Cu2WO6 (P2_1) | DFT (r2SCAN) | maximum magnetic moment on an individual atom: 0.67 μB | magnetisation μ_0M: 0.12 T | FM stabilisation energy against the most favourable competing order: -31 meV per magnetic atom
Bi2IrO7 (Imma) | r2SCAN+rVV10 | maximum magnetic moment on an individual atom: 0.81 μB | magnetisation μ_0M: 0.00 T | magnitude of the spin polarisation of the Fermi-level density of states: 0.00 % | FM stabilisation energy against the most favourable competing order: -97.1 meV per magnetic atom
CrHfN (P4/nmm) | DFT (r2SCAN) | maximum magnetic moment on an individual atom: 1.87 μB | magnetisation μ_0M: 0.00 T | magnitude of the spin polarisation of the Fermi-level density of states: 0.00 % | FM stabilisation energy against the most favourable competing order: -208 meV per magnetic atom
LaV2Cu2 (R-3m) | DFT (r2SCAN) (remark: the magnetic order is undecided) | maximum magnetic moment on an individual atom: 1.67 μB | magnetisation μ_0M: 0.06 T | magnitude of the spin polarisation of the Fermi-level density of states: 0.00 %
rutile FeO2 | DFT (r2SCAN) | maximum magnetic moment on an individual atom: 2.93 μB | magnetisation μ_0M: 0.00 T
Mn6Pd7Al5 (P-62m) | DFT (r2SCAN) | maximum magnetic moment on an individual atom: 3.96 μB | magnetisation μ_0M: 0.00 T | magnitude of the spin polarisation of the Fermi-level density of states: 0.00 % | FM stabilisation energy against the most favourable competing order: -17.5 meV per magnetic atom
CuNbCO5 (P2_1/c) | r2SCAN+rVV10 | maximum magnetic moment on an individual atom: 0.67 μB | magnetisation μ_0M: 0.00 T | FM stabilisation energy against the most favourable competing order: -29.8 meV per magnetic atom
MgTiNb2 (P4/nmm) | DFT (r2SCAN) | maximum magnetic moment on an individual atom: 0.96 μB | magnetisation μ_0M: 0.00 T | magnitude of the spin polarisation of the Fermi-level density of states: 0.00 % | FM stabilisation energy against the most favourable competing order: -17 meV per magnetic atom
La2ZnNiS5 (Ima2) | r2SCAN+rVV10 | maximum magnetic moment on an individual atom: 1.20 μB | magnetisation μ_0M: 0.00 T | FM stabilisation energy against the most favourable competing order: -197 meV per magnetic atom
ThMn2GaSi (I4mm) | DFT (r2SCAN) | maximum magnetic moment on an individual atom: 3.56 μB | magnetisation μ_0M: 0.00 T | magnitude of the spin polarisation of the Fermi-level density of states: 0.00 % | FM stabilisation energy against the most favourable competing order: -85.7 meV per magnetic atom
MgTiTe (P4/nmm) | r2SCAN+rVV10 | maximum magnetic moment on an individual atom: 0.73 μB | magnetisation μ_0M: 0.00 T | magnitude of the spin polarisation of the Fermi-level density of states: 0.00 % | FM stabilisation energy against the most favourable competing order: -18 meV per magnetic atom
Mg5Nb3O12 (R3c) | DFT-PBEsol | maximum magnetic moment on an individual atom: 0.15 μB | magnetisation μ_0M: 0.05 T | magnitude of the spin polarisation of the Fermi-level density of states: 72 % | FM stabilisation energy against the most favourable competing order: 9 meV per magnetic atom